{"compound": "K1 Mn1 S2", "space_group": "I-42d, #122", "method": "r2SCAN meta-GGA", "shear elastic modulus [GPa]": 15, "E-modulus [GPa]": 40}
{"compound": "2H-NbS2", "method": "r2SCAN+rVV10", "shear elastic modulus [GPa]": 33, "E-modulus [GPa]": 81}
{"compound": "Au15 In16 Th16", "space_group": "I-43m, #217", "method": "r2SCAN meta-GGA", "shear elastic modulus [GPa]": 36, "E-modulus [GPa]": 97}
{"compound": "MgNi2O4", "space_group": "Imma", "method": "r2SCAN+U", "shear elastic modulus [GPa]": 92, "E-modulus [GPa]": 230}
{"compound": "Nb2 Pt1 Ru1", "space_group": "P4/mmm, #123", "method": "r2SCAN meta-GGA", "shear elastic modulus [GPa]": 93, "E-modulus [GPa]": 248}
{"compound": "Bi1 O9 Ta3", "space_group": "Pnma, #62", "method": "r2SCAN meta-GGA", "shear elastic modulus [GPa]": 102, "E-modulus [GPa]": 253}
{"compound": "Ba1 Cu1 In1 S3", "space_group": "Pna21, #33", "method": "r2SCAN+rVV10", "shear elastic modulus [GPa]": 17, "E-modulus [GPa]": 47}
{"compound": "BaCu2GeS4", "space_group": "P3121", "method": "r2SCAN meta-GGA", "shear elastic modulus [GPa]": 34, "E-modulus [GPa]": 86}
{"compound": "F12 K8 Mg1 Nb1 O3 Tl3", "space_group": "I4mm, #107", "method": "r2SCAN meta-GGA", "shear elastic modulus [GPa]": 19, "E-modulus [GPa]": 50}
{"compound": "Na2CoTeO6", "space_group": "R3", "method": "r2SCAN+U", "shear elastic modulus [GPa]": 47, "E-modulus [GPa]": 120}
{"compound": "As2 Hf2 Sb1 Zn1", "space_group": "P-4m2, #115", "method": "DFT-LDA", "shear elastic modulus [GPa]": 56, "E-modulus [GPa]": 146}
{"compound": "Co2 Fe8 Ge1", "space_group": "C2/m, #12", "method": "r2SCAN meta-GGA", "shear elastic modulus [GPa]": 76, "E-modulus [GPa]": 198}
{"compound": "Rb2ScAl9C2Se12", "space_group": "P-4m2", "method": "r2SCAN meta-GGA", "shear elastic modulus [GPa]": 39, "E-modulus [GPa]": 98}
{"compound": "LiHgAl3Si3O12", "space_group": "P63", "method": "r2SCAN meta-GGA", "shear elastic modulus [GPa]": 34, "E-modulus [GPa]": 84}
{"compound": "Mg3Fe8Ti(SO4)8F8", "space_group": "P1", "method": "r2SCAN+U", "shear elastic modulus [GPa]": 35, "E-modulus [GPa]": 91}
{"compound": "AgIn2GaTe3Se2", "space_group": "P1", "method": "r2SCAN+rVV10", "shear elastic modulus [GPa]": 16, "E-modulus [GPa]": 43}
{"compound": "Be4 Hf1 O7 Pb1", "space_group": "P63mc, #186", "method": "r2SCAN meta-GGA", "shear elastic modulus [GPa]": 113, "E-modulus [GPa]": 284}
{"compound": "AuTaO3", "space_group": "C2/m", "method": "r2SCAN meta-GGA", "shear elastic modulus [GPa]": 31, "E-modulus [GPa]": 82}
{"compound": "Cd1 Hf1 N2", "space_group": "R-3m, #166", "method": "r2SCAN+rVV10", "shear elastic modulus [GPa]": 79, "E-modulus [GPa]": 208}
{"compound": "CsRb(SH)(SeH)", "space_group": "Pm", "method": "r2SCAN+rVV10", "shear elastic modulus [GPa]": 4, "E-modulus [GPa]": 11}
{"compound": "C2 Co1 U1", "space_group": "P4/nmm, #129", "method": "r2SCAN meta-GGA", "shear elastic modulus [GPa]": 143, "E-modulus [GPa]": 356}
{"compound": "Fe13 Pt3", "space_group": "Amm2, #38", "method": "r2SCAN meta-GGA", "shear elastic modulus [GPa]": 64, "E-modulus [GPa]": 173}
{"compound": "Cs2ZnGeSe4", "space_group": "C2", "method": "r2SCAN meta-GGA", "shear elastic modulus [GPa]": 7, "E-modulus [GPa]": 18}
{"compound": "ZrTiN2", "space_group": "R-3m", "method": "r2SCAN meta-GGA", "shear elastic modulus [GPa]": 168, "E-modulus [GPa]": 418}
{"compound": "Pa1 Se1 Si1", "space_group": "I4/mmm, #139", "method": "r2SCAN meta-GGA", "shear elastic modulus [GPa]": 66, "E-modulus [GPa]": 165}
{"compound": "Au1 Ir3 Sn4", "space_group": "P21/c, #14", "method": "r2SCAN meta-GGA", "shear elastic modulus [GPa]": 52, "E-modulus [GPa]": 139}
{"compound": "Lu7 O48 Sb1 Sn1 W11", "space_group": "P1, #1", "method": "r2SCAN meta-GGA", "shear elastic modulus [GPa]": 21, "E-modulus [GPa]": 51}
{"compound": "P2 Sc1 Zr1", "space_group": "P4/nmm, #129", "method": "r2SCAN+rVV10", "shear elastic modulus [GPa]": 82, "E-modulus [GPa]": 201}
{"compound": "Hf2TaOs4In", "space_group": "P4/mmm", "method": "DFT-LDA", "shear elastic modulus [GPa]": 128, "E-modulus [GPa]": 332}
{"compound": "Au6 Co5 O12 Pt1", "space_group": "P-31m, #162", "method": "r2SCAN+U", "shear elastic modulus [GPa]": 44, "E-modulus [GPa]": 121}
{"compound": "Cu1 Pt2", "space_group": "P-3m1, #164", "method": "r2SCAN meta-GGA", "shear elastic modulus [GPa]": 75, "E-modulus [GPa]": 204}
{"compound": "P1 S4 Sc1 Zr2", "space_group": "R-3m, #166", "method": "r2SCAN meta-GGA", "shear elastic modulus [GPa]": 20, "E-modulus [GPa]": 52}